DFT results

Within r²SCAN on HSE06 geometries, Os on Sn's site in rutile SnO2 [P42/mnm] (charge +1, spin 3/2, about D2h symmetry, nucleus: O with 3 Sn at 2.05 to 2.08 Å, 3.79 Å from the atom with the most spin, mean of 4 alike) is found to have a ¹⁷O quadrupolar coupling constant CQ of 6.47 MHz and a N↑ − N↓ in the atom's Voronoi cell of 0.014 electrons.